Simulation summary

Within DFT (LDA), WMoS2Se2 (P-6m2) is found to have a hole effective mass m_h* harmonically averaged over directions of 0.749 m_0.